Simulation summary

GaAs:Ca (F-43m, [Ca] = 1.4×10²¹ cm⁻³, 6.25% of the Ga sublattice), without spin-orbit coupling, periodic arrangement of neutral dopant atoms, undoped bulk r2SCAN cell dimensions | LAK on r2SCAN geometries (remark: the same calculation in HSE06 missed its lab check) | optical band gap widening of the undoped host with the same number of holes in the rigid-band model 0.627 eV | rigid-band m*_opt of the dopant-free host at matched hole concentration 0.453 m_0 | unscreened plasma energy of the undoped host in the rigid-band approximation at the same hole concentration 2.05 eV
GaSb:Sn (F-43m, [Sn] = 1.1×10²¹ cm⁻³, 6.25% of the Ga sublattice), regular array of uncharged dopant atoms, r2SCAN+rVV10-optimized cell of the undoped host, spin-orbit effects omitted | TASK on r2SCAN geometries (remark: the same calculation in HSE06 missed its lab check; the sampled k-points may miss some valleys) | increase in the absorption threshold energy on adding the same number of electrons to the undoped host in jellium 0.744 eV | optical mass of the pristine host at the same free-electron density with compensating jellium 0.202 m_0 | unscreened plasma energy ħω_p of the undoped host at the same electron density in jellium 2.74 eV
1.4×10²¹ cm⁻³ Se-doped GaAlAs2 (P-4m2 host, As-site dopant fraction 6.25%), neutral dopants arranged periodically in an ordered alloy, fixed undoped r2SCAN cell, without spin-orbit interaction | r²SCAN (remark: the same calculation in HSE06 missed its lab check) | Moss–Burstein shift from rigid-band filling of the pure host to the same electron concentration 0.504 eV | rigid-band conductivity effective mass of the pure host at the same free-electron density 0.366 m_0 | unscreened plasma energy of the undoped host in the rigid-band approximation at the same electron concentration 2.27 eV
bulk ZnSe (F-43m) in which 3.12% of the selenium sites are occupied by iodine (impurity density 6.9×10²⁰ cm⁻³), without spin-orbit coupling, periodic arrangement of neutral dopant atoms, undoped bulk r2SCAN cell dimensions | LAK on r2SCAN geometries (remark: the same calculation in HSE06 missed its lab check) | Moss–Burstein shift from rigid-band filling of the pure host to the same electron concentration 1.198 eV | rigid-band conductivity effective mass of the pure host at the same free-electron density 0.399 m_0 | unscreened plasma energy of the undoped host in the rigid-band approximation at the same electron concentration 1.54 eV
MgZnO2 (Pmc21) with Ga replacing 12.5% of the Zn atoms, i.e. 2.6×10²¹ Ga atoms per cm³, neutral dopants arranged periodically in an ordered alloy, fixed undoped r2SCAN cell, without spin-orbit interaction | LAK on r2SCAN geometries (remark: the same calculation in HSE06 missed its lab check) | Moss–Burstein shift from rigid-band filling of the pure host to the same electron concentration 1.577 eV | rigid-band conductivity effective mass of the pure host at the same free-electron density 0.596 m_0 | unscreened plasma energy of the undoped host in the rigid-band approximation at the same electron concentration 2.47 eV
Be-doped Ge (Fd-3m, 3.12 at.% substitutional Be, 1.4×10²¹ cm⁻³), periodic dopants in the neutral charge state, undoped r2SCAN lattice vectors, spin-orbit effects omitted, bottom of the conduction band taken at L | HSE06 on r2SCAN geometries (remark: this method missed its lab check) | optical bandgap increase of the undoped host with as many holes in a homogeneous neutralizing background 1.225 eV | m*_opt (undoped host + jellium, same hole concentration) 0.357 m_0 | unscreened plasma energy of the undoped host at the same hole concentration with a jellium background 3.25 eV
InN (P63mc) with O on 2.78% of the N sites (8.9×10²⁰ cm⁻³), periodic array of neutral dopants, at the undoped r2SCAN lattice, no spin-orbit coupling | LAK on r2SCAN geometries (remark: the same calculation in HSE06 missed its lab check) | Moss–Burstein shift from rigid-band filling of the pure host to the same electron concentration 1.673 eV | rigid-band conductivity effective mass of the pure host at the same free-electron density 0.413 m_0 | unscreened plasma energy of the undoped host in the rigid-band approximation at the same electron concentration 1.72 eV
Ge (Fd-3m) with Be on 0.781% of the Ge sites (3.4×10²⁰ cm⁻³), periodic array of neutral dopants, at the undoped r2SCAN lattice, no spin-orbit coupling, conduction band edge taken at L | TASK on r2SCAN geometries (remark: the same calculation in HSE06 missed its lab check) | optical band gap widening of the undoped host with the same number of holes in the rigid-band model 0.671 eV | rigid-band m*_opt of the dopant-free host at matched hole concentration 0.267 m_0 | unscreened plasma energy of the undoped host in the rigid-band approximation at the same hole concentration 1.88 eV